Formula & Space group & Case & Functional & Remark & Result \\
\hline
SrPb$_4$Se$_4$S & Immm, #71 & -1% (100) biaxial strain & PET-MAD-S 1.6 (machine-learned potential) & - & total energy per atom referenced to zero strain 1.579 meV atom⁻¹; direction-averaged in-plane stress σ$_{ip}$ (positive for tension) -0.901 GPa \\
Rb$_2$AgLaCl$_6$ & Fm$\bar{3}$m, #225 & -0.75% (110) biaxial strain & PET-MAD-S 1.6 (machine-learned potential) & - & total energy per atom referenced to zero strain 0.301 meV atom⁻¹; direction-averaged in-plane stress σ$_{ip}$ (positive for tension) -0.214 GPa \\
Hf$_4$ZrSnN$_8$ & Amm2, #38 & uniaxial ε_[010] = +2.4%, ε$_⊥$ = 0 & SevenNet-l3i5 (machine-learned potential) & - & total energy per atom referenced to zero strain 10.08 meV atom⁻¹; uniaxial stress (tension positive) 10.74 GPa \\
CdGa$_4$Sb$_4$Se & R3m, #160 & +0.8% (0001) biaxial strain & r2SCAN & - & total energy per atom referenced to zero strain 1.203 meV atom⁻¹; direction-averaged in-plane stress σ$_{ip}$ (positive for tension) 0.920 GPa \\
W$_2$CoAl$_3$ & R$\bar{3}$m, #166 & -1.5% (0001) biaxial strain & EAM (force field) & doubtful: it relaxed to a cell whose proportions differ from the given one's by over 8% & total energy per atom referenced to zero strain 5.760 meV atom⁻¹; direction-averaged in-plane stress σ$_{ip}$ (positive for tension) -4.083 GPa \\
WNi$_4$ & I4/m, #87 & +3% (110) biaxial strain & PET-OMAD-S (machine-learned potential) & - & total energy per atom referenced to zero strain 20.61 meV atom⁻¹; direction-averaged in-plane stress σ$_{ip}$ (positive for tension) 9.440 GPa \\
Pt$_2$NiCu$_9$ & Cmmm, #65 & +1.5% (001) biaxial strain & EAM (force field) & - & total energy per atom referenced to zero strain 2.029 meV atom⁻¹; direction-averaged in-plane stress σ$_{ip}$ (positive for tension) 1.755 GPa \\
In3Ga3PAs5 & R3 & -0.5% uniaxial strain along [0001] & r2SCAN & - & total energy per atom referenced to zero strain 0.345 meV atom⁻¹; uniaxial stress (tension positive) -0.737 GPa \\
ordered CdS$_{0.8}$Se$_{0.2}$ & I4/m, #87 & -1% [001] uniaxial strain & MACE-MPA-0 (machine-learned potential) & - & total energy per atom referenced to zero strain 0.578 meV atom⁻¹; uniaxial stress (tension positive) -0.868 GPa \\
Sr$_3$Al$_2$Ge$_2$ & Immm, #71 & -0.75% (100) biaxial strain & PET-OMAD-S (machine-learned potential) & - & total energy per atom referenced to zero strain 0.838 meV atom⁻¹; direction-averaged in-plane stress σ$_{ip}$ (positive for tension) -0.654 GPa \\
In$_2$GaAlSb$_2$As$_2$ & Cm, #8 & -1.6% [001] uniaxial strain & PET-OMat-S+D3(BJ) (machine-learned potential) & - & total energy per atom referenced to zero strain 1.640 meV atom⁻¹; uniaxial stress (tension positive) -1.123 GPa \\
CCl$_3$F$_3$Ge & C2/m, #12 & +1% [100] uniaxial strain & rVV10 & - & total energy per atom referenced to zero strain 0.098 meV atom⁻¹; uniaxial stress (tension positive) 0.159 GPa \\
UNi4Zn & F-43m & +2.4% biaxial strain in the (001) plane, other dimensions held & SevenNet-l3i5 (machine-learned potential) & - & total energy per atom referenced to zero strain 19.05 meV atom⁻¹; direction-averaged in-plane stress σ$_{ip}$ (positive for tension) 8.851 GPa \\
La2Ir3NiP4 & P-4m2 & +3.6% shear strain between [110] and [001] & CHGNet 0.3.0 (machine-learned potential) & - & total energy per atom referenced to zero strain 1.292 meV atom⁻¹; shear stress σ$_s$ 0.802 GPa \\
TiPtS$_2$Se$_2$ & P$\bar{3}$m1, #164 & -2.25% biaxial strain in (11$\bar{2}$0), no Poisson relaxation & optB88-vdW & - & total energy per atom referenced to zero strain 7.175 meV atom⁻¹; direction-averaged in-plane stress σ$_{ip}$ (positive for tension) -2.563 GPa \\
Ge$_3$SnSe$_2$Te$_2$ & P4mm, #99 & +0.8% [110] uniaxial strain & PET-OMat-S (machine-learned potential) & - & total energy per atom referenced to zero strain 0.536 meV atom⁻¹; uniaxial stress (tension positive) 0.835 GPa \\